First-principles data

cesium magnesium triiodide (#221) by rev-vdW-DF2 -> net spin moment 0.00 μ_B/atom
Sr3GaN3 (P63/m) by DFT-HSE06 -> net spin moment 0.00 μ_B/atom
CuIrS4 (P21/c) by r2SCAN+rVV10 -> net spin moment 0.00 μ_B/atom
Sr2CoSbO6 (C2/m) by DFT-PBE -> net spin moment 0.00 μ_B/atom
Re$_{2}$Al (#139) by DFT-r2SCAN -> net spin moment 0.00 μ_B/atom
Na$_{2}$BaRuO$_{5}$ (#140) by DFT-r2SCAN -> net spin moment 0.22 μ_B/atom
La$_{2}$LuAl$_{3}$ (#194) by DFT-r2SCAN -> net spin moment 0.00 μ_B/atom
stannite Cu2HgGeTe4 (I-42m) by DFT-r2SCAN -> net spin moment 0.00 μ_B/atom
LiAuS (#70) by DFT-r2SCAN -> net spin moment 0.00 μ_B/atom
YWO$_{4}$Br (#12) by DFT-r2SCAN -> net spin moment 0.00 μ_B/atom
Hg$_{2}$SnF$_{6}$ (#148) by DFT-r2SCAN -> net spin moment 0.00 μ_B/atom
MnRuSi (#189) by DFT-r2SCAN -> net spin moment 1.35 μ_B/atom